Crystal, Space group, Case, Functional, Remark, Result
SnMn2S4, "Cmmm, no. 65", "Br dopant on a S site (5-fold site), 1 out of 16", PET-OMat-S (machine-learned potential), -, substitution energy 0.23 eV
Ag2K2GeS4(001) surface, "Fddd, no. 70", d_slab = 10.4 Å, LDA, -, electron affinity 3.25 eV
Pb2SeO4F2(110) surface, "C2/c, no. 15", d_slab = 8.7 Å, r²SCAN, -, ionization potential 6.23 eV
Ru3Cu2O8, "C2/m, no. 12", -, PBEsol, doubtful; without LO-TO splitting, highest zone-center phonon frequency 712 cm⁻¹
ZrPbTl2S4, "C2/c, no. 15", "neutral Tl on the Zr site, supercell size: 32 atoms, reference: pure elements", optB88-vdW, doubtful: it includes the strain energy of another functional's geometry, formation energy 5.58 eV
Sn2CuPd5, "Pbam, no. 55", "neutral interstitial N atom, 32-atom supercell", r²SCAN, -, largest shift of a host atom 0.324 Å
ZnCu2Sc3, "P4/mmm, no. 123", "Sn dopant on a Zn site, 1 out of 4", r²SCAN, -, substitution energy -0.59 eV
AlGaPt2Sr(100) surface, "I-4m2, no. 119", d_slab = 8.4 Å, MACE-MPA-0 (machine-learned potential), -, surface energy 0.94 J/m²